Computed values

Within PBEsol on HSE06 geometries, Ga on In's site next to N on O's site in bixbyite In2O3 (space group Ia-3) (charge +2, spin 1/2, on the In site with 6 O at a mean 2.19 Å, about C1 symmetry, nucleus: In with 5 O at 2.16 to 2.18 Å and 1 N at 2.54 Å, 2.54 Å from the atom with the most spin) is found to have a ¹¹⁵In nuclear quadrupole coupling constant of 154 MHz and a net unpaired spin inside the atomic Voronoi polyhedron of -0.001 electrons.